First-principles data

Task: estimate the RPBE ΔSCF on r2SCAN+rVV10 geometries result for a C atom (in C6H18HfN3; bonded to 3 H and N; C-N 1.45 Å; one of 5 alike) of the adsorbed product of the step Hf(NMe2)4 → Hf(NMe2)3* + NMe2* on bare Ru(0001) surface (0.99 nm⁻² coverage) (remark: its lab check passed, but had no case like this; the product may have lower forms; the hole is probably overscreened in this small cell; a charge-transfer final state, so the main line may lie higher).
Answer: core-level C 1s binding energy (from the Fermi level, calibrated to one measured line) 286.34 eV

Q: What does r2SCAN ΔSCF on r2SCAN+rVV10 geometries give for a C atom (in C4H12NO3Si; bonded to 2 H, O and N) of the adsorbed product of the step O-SiMe2(NMe2)* + O3 → O-SiMe2(NMeCH2-OOOH)* (earlier: SiMe2(NMe2)2 binds at O-H and loses NMe2 as HNMe2) on α-cristobalite SiO₂(101) slab with single (Q3) silanols at a coverage of 4.9 nm⁻² (0.61 nm⁻² coverage) (remark: its lab check passed, but had no case like this; the product may have lower forms)?
A: The core-level C 1s binding energy (from the vacuum level of the adsorbate-free surface, calibrated to one measured line) is 293.33 eV.

Task: estimate the PBEsol ΔSCF on r2SCAN+rVV10 geometries result for a C atom (bonded to 3 H and C) of intact adsorbed acetic acid on bare Mo(110) (coverage 0.89 per nm²).
Answer: core-level C 1s binding energy (from the Fermi level, calibrated to one measured line) 285.07 eV

Task: estimate the PBEsol ΔSCF on r2SCAN+rVV10 geometries result for a C atom (in C9H21O3Ti; bonded to 3 H and C; one of 6 alike) of the adsorbed product of the step O-H* + Ti(OiPr)4 → O-Ti(OiPr)3* + iPrOH on hydroxylated (0001) surface of α-Al₂O₃ with a bridging OH density of 15.3 nm⁻² (0.73 nm⁻² coverage) (remark: its lab check passed, but had no case like this; the product may have lower forms).
Answer: core-level C 1s binding energy (from the vacuum level of the adsorbate-free surface, calibrated to one measured line) 289.01 eV

Q: What does PBEsol ΔSCF on r2SCAN+rVV10 geometries give for a C atom (bonded to H, N and C; one of 2 alike) of intact adsorbed pyridine on Ir(111) with one fcc-bound O atom per four top-layer Ir atoms (2×2 periodicity) (0.98 nm⁻² coverage) (remark: its lab check passed, but had no case like this; at best metastable, as a reacted form is lower)?
A: The core-level C 1s binding energy (from the Fermi level, calibrated to one measured line) is 284.93 eV.

Q: What does r2SCAN ΔSCF on r2SCAN+rVV10 geometries give for a C atom (bonded to 3 H and Si; one of 3 alike) of gaseous ethoxytrimethylsilane (SiMe3(OEt)) (isolated, in vacuum)?
A: The core-level C 1s binding energy (from the vacuum level, calibrated to one measured line) is 289.78 eV, the core-level C 1s binding-energy shift (relative to C bonded to 4 H in gaseous CH4) is -1.06 eV, the initial-state part of the C 1s shift (relative to C bonded to 4 H in gaseous CH4) is -0.20 eV and the final-state (screening) part of the C 1s shift (relative to C bonded to 4 H in gaseous CH4) is -0.86 eV.

Q: What does PBEsol ΔSCF on r2SCAN+rVV10 geometries give for a C atom (in C3H9Si; bonded to 3 H and Si, and to Si of the surface) of the adsorbed product of the step SiMe3(NMe2) → SiMe3* + NMe2* on beta-Si₃N₄ (0001) (clean surface) (0.67 nm⁻² coverage) (remark: its lab check passed, but had no case like this; the surface is metastable, as it has a lower form; the product may have lower forms)?
A: The core-level C 1s binding energy (from the vacuum level of the adsorbate-free surface, calibrated to one measured line) is 290.43 eV.

Task: estimate the r2SCAN ΔSCF on r2SCAN+rVV10 geometries result for a C atom (bonded to 2 O, and to O and Hf of the surface) of intact adsorbed CO2 on clean (1̄11)-oriented monoclinic HfO₂ surface (0.76 nm⁻² coverage) (remark: its lab check passed, but had no case like this; less sure, as electrons probably drifted into a level that the hole pulls down).
Answer: core-level C 1s binding energy (from the vacuum level of the adsorbate-free surface, calibrated to one measured line) 294.81 eV

Task: estimate the PBEsol ΔSCF on r2SCAN+rVV10 geometries result for a C atom (bonded to 3 H and S) of intact adsorbed MeSH on bare W(110) surface (0.88 nm⁻² coverage) (remark: its lab check passed, but had no case like this; at best metastable, as a reacted form is lower).
Answer: core-level C 1s binding energy (from the Fermi level, calibrated to one measured line) 284.98 eV

Q: What does HSE06 ΔSCF on r2SCAN+rVV10 geometries give for a C atom (bonded to O, and to Si of the surface) of intact adsorbed CO on bare (100)-oriented silicon surface with asymmetric dimers in a primitive (2×2) pattern (0.85 nm⁻² coverage) (remark: less sure, as electrons probably drifted into a level that the hole pulls down)?
A: The core-level C 1s binding energy (from the vacuum level of the adsorbate-free surface, calibrated to one measured line) is 292.36 eV.

Q: What does HSE06 ΔSCF on r2SCAN+rVV10 geometries give for a C atom (bonded to 3 H and C; one of 2 alike) of intact adsorbed Ru(EtCp)2 on bare monoclinic ZrO2(-111) (coverage 0.75 per nm²) (remark: its lab check passed, but had no case like this)?
A: The core-level C 1s binding energy (from the vacuum level of the adsorbate-free surface, calibrated to one measured line) is 290.05 eV.

Q: What does PBEsol ΔSCF on r2SCAN+rVV10 geometries give for a C atom (in C6H18N3Sn; bonded to 3 H and N; C-N 1.44 Å; one of 5 alike) of reacted Sn(NMe2)4 (split into C6H18N3Sn (on Al and Ru) and C2H6N (on Al and Ru)) on clean (110) surface of RuAl (1.00 nm⁻² coverage) (remark: its lab check passed, but had no case like this; other products may be lower)?
A: The core-level C 1s binding energy (from the Fermi level, calibrated to one measured line) is 285.03 eV.

Task: estimate the HSE06 ΔSCF on r2SCAN+rVV10 geometries result for a C atom (in C2H5O3Zn; bonded to 2 H, C and Zn) of the adsorbed product of the step O-ZnEt* + O3 → O-Zn(CH2CH2-OOOH)* (earlier: ZnEt2 binds at O-H and loses Et as C2H6) on hydroxylated (0001) surface of wurtzite ZnO with 5.6 bridging OH groups per nm² (0.92 nm⁻² coverage) (remark: its lab check passed, but had no case like this; the slab has an unscreened polarization field; the slab's own field lowers the top's lines by roughly 0.2 eV against the substrate's; the product may have lower forms).
Answer: core-level C 1s binding energy (from the vacuum level of the adsorbate-free surface, calibrated to one measured line) 287.37 eV

Task: estimate the r2SCAN ΔSCF on r2SCAN+rVV10 geometries result for a C atom (in C3H9Si; bonded to 3 H and Si; one of 3 alike) of the adsorbed product of the step Si-H* + SiMe3(NMe2) → Si-SiMe3* + HNMe2 on hydrogen-passivated Si₀.₅Ge₀.₅(100)-2×1 surface (one H on each dimer atom) (0.82 nm⁻² coverage) (remark: its lab check passed, but had no case like this; one random arrangement of the alloy; the product may have lower forms).
Answer: core-level C 1s binding energy (from the vacuum level of the adsorbate-free surface, calibrated to one measured line) 288.74 eV

Task: estimate the PBEsol ΔSCF on r2SCAN+rVV10 geometries result for a C atom (in C2H6N; bonded to 3 H and N, and to La of the surface; C-N 1.45 Å, C-surface La 3.11 Å) of the adsorbed product of the step Hf(NMe2)4 → Hf(NMe2)3* + NMe2* on adsorbate-free hexagonal La₂O₃(0001) (0.83 nm⁻² coverage) (remark: its lab check passed, but had no case like this; the product may have lower forms; a little less sure, as it converged slowly).
Answer: core-level C 1s binding energy (from the vacuum level of the adsorbate-free surface, calibrated to one measured line) 290.20 eV